Calculated properties

Within PBE, MnCeGe (#129) is found to have a formation energy from the elements of -0.42 eV per atom. YbOI (#129) was studied in r²SCAN+rVV10, where its formation energy from the elements equals -2.66 eV per atom. Within r2SCAN, VZrSe2 (#11) is found to have a formation energy from the elements of -1.22 eV per atom. La2Mn2Ti2O11 (Cm) was studied in r2SCAN, where its formation energy from the elements equals -3.02 eV per atom. Within r2SCAN, Zn2MgBa3Si3 (#189) is found to have a formation energy from the elements of -0.42 eV per atom. VTlCl3 (#194) was studied in r²SCANh, where its formation energy from the elements equals -1.67 eV per atom. When CaWO4 (I41/a) is measured, the formation enthalpy is -392.5 kcal/mol, or -2.837 eV/atom (298 K). Within HSE06, CaWO4 (F-43m) is found to have a formation energy from the elements of -2.58 eV per atom. Within r²SCAN+U, FeRuO5P (#15) is found to have a formation energy from the elements of -1.80 eV per atom. Within vdW-DF3-opt2, SnPtS (#29) is found to have a formation energy from the elements of -0.62 eV per atom. TaLuO4 (#13) was studied in HSE06, where its formation energy from the elements equals -3.35 eV per atom. Within r²SCAN+U, V2CaCl6 (#162) is found to have a formation energy from the elements of -1.97 eV per atom. Within HSEsol, Cu2CsAs (#227) is found to have a formation energy from the elements of -0.12 eV per atom. Within r2SCAN, RbSi3As3 (#36) (nonmagnetic calculation) is found to have a formation energy from the elements of -0.32 eV per atom. Within r2SCAN, AlCuNi3Si3 (#25) is found to have a formation energy from the elements of -0.29 eV per atom. Experimentally, MnO (Fm-3m) has a formation enthalpy of -384.9 kJ/mol, or -1.9948 eV/atom (298 K, nonstoichiometric compound). Within HSE06, zinc blende MnO is found to have a formation energy from the elements of -1.92 eV per atom. Sn3CuZr5 (#193) was studied in PBEsol, where its formation energy from the elements equals -0.61 eV per atom. Bi2ScLi3 (#164) was studied in r2SCAN, where its formation energy from the elements equals -0.69 eV per atom. SrAs2O6 (#162) was studied in r²SCAN+rVV10, where its formation energy from the elements equals -2.00 eV per atom. Within r²SCAN+U+rVV10, MnCsBrCl3 (#146) is found to have a formation energy from the elements of -1.55 eV per atom. Within r2SCAN, NiMgH4 (#63) is found to have a formation energy from the elements of -0.14 eV per atom. RuTiSr2O6 (#127) was studied in r2SCAN, where its formation energy from the elements equals -2.76 eV per atom. ZrNI (#2) was studied in PBE, where its formation energy from the elements equals -1.42 eV per atom. FeCsBr2F (#139) was studied in r2SCAN, where its formation energy from the elements equals -1.73 eV per atom. Within PBE, Sr2B6O11 (#1) is found to have a formation energy from the elements of -2.63 eV per atom. Measurements on MnAs (P63/mmc) find a formation enthalpy of -13.7 kcal/mol (298 K). MnAs (Fm-3m) was studied in HSE06, where its formation energy from the elements equals -0.38 eV per atom. Within r²SCAN+D4, LuMoO7I (#143) is found to have a formation energy from the elements of -1.95 eV per atom. Within r²SCAN+rVV10, Pd3CaAs2 (#191) is found to have a formation energy from the elements of -0.60 eV per atom. HSi2O3F (#5) was studied in r2SCAN, where its formation energy from the elements equals -2.52 eV per atom. Ti2O (#164) was studied in r2SCAN, where its formation energy from the elements equals -1.97 eV per atom. Within r2SCAN, LuAgTl (P-62m) is found to have a formation energy from the elements of -0.27 eV per atom. PbK4O4 (#121) was studied in r2SCAN, where its formation energy from the elements equals -1.30 eV per atom. Within PBE, ZnBeO2 (Pmc21) is found to have a formation energy from the elements of -2.02 eV per atom.